Calculated properties

[r2SCAN meta-GGA] rhombohedral YInN₂ (R3̄m, rhombohedral): G = 89 GPa, Young's modulus E = 229 GPa